Calculated properties

NbCuO3 in No. 12, +1.5% strain applied along the [001] axis by DFT-PBEsol (remark: doubtful) -> effective mass of electrons 2.06 m_0
ZrRuIr2 in P4/mmm by DFT-PBEsol -> Debye temperature derived from elastic moduli 400.1 K